First-principles data

Ag3HgBr2F6 (C2/m)
functional: r²SCAN
heat of formation: -1.08 eV atom⁻¹

Ca2PdSi (calcium palladium silicide) (R3m, #160)
functional: r2SCAN+rVV10
imaginary dielectric function ε2 (interband only) at 0.5 eV: 34
imaginary dielectric function ε2 (interband only) at 0.75 eV: 50
imaginary dielectric function ε2 (interband only) at 1 eV: 27
imaginary dielectric function ε2 (interband only) at 1.25 eV: 13
imaginary dielectric function ε2 (interband only) at 1.5 eV: 7.7
imaginary dielectric function ε2 (interband only) at 2 eV: 4.9

Y6CSe3S2 (C2/m, #12)
functional: r²SCAN
(ρλ)_max (worst transport axis): 30.8 ×10⁻¹⁶ Ω m²

VRb3O2S2 (Fmm2, #42)
functional: r2SCAN+rVV10
valence-band separation Ev1 − Ev2: 0.19 eV

Rh4La2Sb3Te (P-4m2, #115), 121Sb Mössbauer spectrum
functional: r²SCAN
mean isomer shift δ with respect to InSb: 1.55 mm/s

intermetallic PdAgSn4 (P4/mmm, #123)
functional: r²SCAN
minimum palladium–tin bond distance d_min: 2.82 Å
minimum silver–tin bond distance d_min: 2.90 Å

V2TeSe3 (Pm, #6)
functional: r2SCAN+rVV10
(ρλ)_max (worst transport axis): 70.5 ×10⁻¹⁶ Ω m²
spin polarization of the current: -26 %

intermetallic NbVCrRu (P4mm, #99)
functional: r²SCAN
Vzz at the Ru nucleus: -1.20 ×10²¹ V/m²
Ru quadrupolar asymmetry parameter ηQ: 0.00
magnitude of e²qQ/h at the Ru site: 13.3 MHz
highest pure quadrupole resonance frequency of ruthenium: 4.00 MHz

K2U2TiTe6 (potassium uranium titanium telluride) (C2/m, #12)
functional: r2SCAN+rVV10
average volume of potassium atoms by Bader partitioning: 22.9 Å3
average volume of uranium atoms by Bader partitioning: 23.2 Å3
average volume of titanium atoms by Bader partitioning: 12.5 Å3
average volume of tellurium atoms by Bader partitioning: 47.6 Å3

intermetallic LaY2Cu6 (P6/mmm, #191)
functional: r²SCAN
occupation n_3d per Cu atom: 9.7
occupied Cu 3d band center relative to the Fermi level: -3.24 eV

dicobalt silicide (Pbcm, #57)
functional: r²SCAN
occupation n_3d per Co atom: 7.9
occupied Co 3d band center relative to the Fermi level: -2.61 eV
occupation n_3p per Si atom: 3.1
occupied Si 3p band center relative to the Fermi level: -5.06 eV

Ti5C4O (C2/m, #12)
functional: r²SCAN
K0: 255 GPa

In2Ba3O5Te (P4/mmm, #123)
functional: r²SCAN
Vzz at the In nucleus: 6.88 ×10²¹ V/m²
In quadrupolar asymmetry parameter ηQ: 0.00
magnitude of e²qQ/h at the In site: 128 MHz
highest pure quadrupole resonance frequency of indium: 21.4 MHz
Vzz at the Te nucleus: 19.0 ×10²¹ V/m²
Te quadrupolar asymmetry parameter ηQ: 0.00

Sr4Pd3Cu (Pmm2)
functional: r²SCAN
44 component of the elastic stiffness tensor in Voigt notation: 25.2 GPa
55 component of the elastic stiffness tensor in Voigt notation: 21.3 GPa
66 component of the elastic stiffness tensor in Voigt notation: 23.9 GPa

intermetallic MgPdCuZn (F-43m, #216)
functional: r²SCAN
L* value: 91
a* value: 0.00
b* coordinate in CIELAB colour space: 38
chroma (C*ab): 38

YbCa2SrSb2O (I4mm, #107)
functional: r2SCAN+rVV10
density of states at the Fermi level with spin-orbit coupling: 0.30 per eV per atom